Task: estimate the DFT (r2SCAN) result for Mn5TiV4 [No. 123] (remark: may be wrong, to judge by measurements).
Answer: Curie temperature TC 2470 K, mean-field critical temperature 3630 K, Curie–Weiss θ -6840 K, magnon bandwidth W 1030 meV, spin-wave stiffness constant D 9870 meV Å² and exchange stiffness 46 pJ/m